Task: estimate the r2SCAN+rVV10 with HSE06 band edges result for Y on Ga's site in zinc-blende GaSb (F-43m).
Answer: only stable charge state q 0.00 e